DFT results

At the DFT (r2SCAN) level, Hf3MoN6 (space group #206) shows a calculated direct gap Eg^dir of 0.94 eV.
According to hybrid DFT (HSE06), Ga8RhO12F3 (space group #147) has a calculated direct gap Eg^dir of 3.45 eV and a calculated band gap including spin-orbit coupling of 3.36 eV.
At the hybrid DFT (HSE06) level, Gd2Cr3O12 (space group #15) shows a calculated direct gap Eg^dir of 3.58 eV.
In experiments on SiC (3C, F-43m), the smallest direct gap is 6.0 eV (298 K). In experiments on SiC (4-layer polytype, P63mc), the density is 3.2 g/cm³ (ceramic, sintered, mixed 4H/6H, powder with 1.69 wt% O). According to hybrid DFT (HSE06), SiC (space group #61) has a calculated direct gap Eg^dir of 3.95 eV, a density of 3.10 g cm⁻³ and a signed distance to the hull of all other phases (positive above) of 95 meV/atom.
According to hybrid DFT (HSE06), LiCuP2N4 (space group #7) has a calculated direct gap Eg^dir of 4.83 eV.
According to hybrid DFT (HSE06), LiSi6N4 (space group #9) has a calculated direct gap Eg^dir of 2.42 eV.
According to hybrid DFT (HSE06), ZnTi5Nb6O26 (space group P2/m) has a calculated direct gap Eg^dir of 3.78 eV.
According to hybrid DFT (HSE06), Nb2WO8 (space group #11) has a calculated direct gap Eg^dir of 4.08 eV.
According to DFT (r2SCAN), KNbTeO6 (space group #149) has a calculated direct gap Eg^dir of 2.75 eV.
According to hybrid DFT (HSE06), Sr3Zn4As2O4 (space group I4/mmm) has a calculated direct gap Eg^dir of 1.15 eV, a calculated band gap including spin-orbit coupling of 1.05 eV, a density of 5.72 g cm⁻³ and a signed distance to the hull of all other phases (positive above) of 45 meV/atom.
At the hybrid DFT (HSE06) level, Ga2P2HCl (space group #11) shows a calculated direct gap Eg^dir of 2.44 eV and a calculated band gap including spin-orbit coupling of 2.33 eV.
According to r2SCAN+rVV10, AgMg2ZnGaTe5 (space group C2221) has a calculated direct gap Eg^dir of 1.55 eV.